First-principles data

Calculations on polar orthorhombic (Pca21) HfO2 with Si on 6.25% of the cation sites and Sn on 6.25% of the cation sites (stress-free, one quasi-random Hf28Si2Sn2O64 cell, uniform polarization reversal with the polar and spacer layers swapping roles) with PBEsol (remark: not checked against measurements; the polar phase is strongly distorted) yield a switching barrier of 19.5 meV per formula unit, an energy of the reversed state relative to the start, with the dopants left in place of -5.7 meV per formula unit and a spontaneous polarization (half the charge switched along c) of 33.9 μC/cm².
With HSE06, we obtain for H interstitial near the amorphous HfO2/amorphous In2O3 interface (depth of 2.3 Å in amorphous In2O3 from interface 1, 1 O neighbor(s) in charge state +1, 2 In neighbor(s) in charge state -1) (remark: one site in one model; its depth differs with its charge) a net spin moment (charge state -1) of 0.00 μB, a length of the H atom's shortest bond, to In (charge state -1) of 1.936 Å and an intrinsic atomic orbital (IAO) charge of the H atom (charge state -1) of -0.21 e.
With r2SCAN, we obtain for an O atom (bonded to 2 In and 1 Ga; to 2 In, 1 Ga and 1 Zn without the defect; 3.06 Å from the defect) at an O vacancy (charge +2; the missing O was bonded to 1 In and 2 Ga; nearest metals Ga at 2.2 Å, In at 2.2 Å, Ga at 2.8 Å, Zn at 3.0 Å and In at 3.1 Å) in amorphous multicomponent oxide with In, Ga and Zn cations in a mole ratio of 2:3:1 (remark: not checked against measurements; a learned potential made the glass; without the cell's charged background, about 0.2 eV higher per unit of positive charge; with the core hole its sign may differ) an initial-state O 1s binding-energy shift (relative to its element's mean in the defect-free film) of -0.39 eV and an initial-state O 1s binding-energy shift (relative to the same atom without the defect) of -0.23 eV.
With RPBE on rescaled r2SCAN geometries, we obtain for an isolated [100] wire in vacuum, 0.57 nm in diameter, of cubic OsSi (osmium silicide) [No. 221] (6 atoms per unit cell, composition Os3Si3) (remark: this method missed its lab check on elements' work functions) a work function of 4.34 eV.
With r2SCAN-D4//ωB97X-D3(BJ), we obtain for the reaction of Mo(N(CH3)2)4 with Al(CH3)3 in the gas phase to give Mo(N(CH3)2)3(CH3) and Al(N(CH3)2)(CH3)2 (remark: not checked against measurements; the saddle lies below the separated products) an activation enthalpy at 298 K (from separated reactants, singlet path) of 2.1 kJ/mol.
Calculations on an O atom (neighbours Zn at 1.94 Å (which has 5 O), Zn at 1.98 Å (5 O), Zn at 2.01 Å (4 O), In at 2.26 Å (6 O)) in In-Zn-O in the amorphous phase (In:Zn at. ratio 1:5) (sample 2, generated by quenching, no defect introduced, smeared by 1 eV, energy axis anchored to the peak position measured for ZnO) with r2SCAN with half a core hole (remark: such values missed their lab check; a learned potential made the glass) yield an onset of the O K-edge absorption (where the cross-section reaches 0.25 Mb) of 531.69 eV, a centroid of the O K-edge absorption (over 528 to 548 eV) of 538.64 eV, a peak energy of the O K-edge absorption (1st of 2 peaks) of 534.3 eV and a peak energy of the O K-edge absorption (2nd of 2 peaks) of 537.6 eV.
With rev-vdW-DF2, we obtain for the reaction Hf(NH3)CpCl2* → Hf(NH2)CpCl2* + H* on Hf/N-terminated HfN(100) (remark: this method missed its lab check; the barrier may be too low, as DFT didn't follow the whole path) an activation barrier from the adsorbed reactant of 0.67 eV.
Calculations on the gas-phase ligand exchange Ir(Me-amd)(CO)2 + Si2H6 → IrH(CO)2 + CH3NC(CH3)N(CH3)SiH2SiH3 (Me-amd: N,N'-dimethylacetamidinate) with ωB97M-V//ωB97X-D3(BJ) (remark: not checked against measurements) yield a transition-state enthalpy at 298 K (relative to the separated reactants, singlet path, step 1 of 2) of 30.6 kJ/mol.